{"formula": "CoPt", "sg": "R3̄m, no. 166", "case": "at p = 9 GPa", "xc": "PBEsol", "net spin moment [μB/atom]": 1.0, "measured": "CoPt (tetragonal, P4/mmm) at ambient pressure: saturation moment per atom 1.18 μB (low temperature)"}
{"formula": "C₁₆H₂₄Br₄CuN₂", "sg": "C2, no. 5", "xc": "TPSSh", "net spin moment [μB/atom]": 0.0}
{"formula": "NaInAs", "sg": "P-1", "xc": "LDA", "average volume per atom [Å^3/atom]": 24}
{"formula": "A15 Mo₃Al", "sg": "Pm3̄n, no. 223", "xc": "CHGNet 0.3.0 (machine-learned potential)", "average volume per atom [Å^3/atom]": 16}
{"formula": "Mg₂VO₃", "sg": "Immm, no. 71", "case": "-1% uniaxial strain parallel to [010]", "xc": "PBEsol+DMFT", "largest long-lived d-shell local moment in the paramagnetic state [μB]": 2.906, "maximum instantaneous local moment of a d shell [μB]": 2.982}
{"formula": "Ti₁₀B₅CSi₄", "sg": "Pm, no. 6", "case": "+0.5% uniaxial strain parallel to [100]", "xc": "r2SCAN", "average volume per atom [Å^3/atom]": 13}
{"formula": "Pt₂In₃", "sg": "P3̄m1, no. 164", "xc": "r2SCAN", "average volume per atom [Å^3/atom]": 20}
{"formula": "SnPtS4", "sg": "P-4m2", "xc": "r2SCAN", "heat of formation [eV per atom]": -0.5}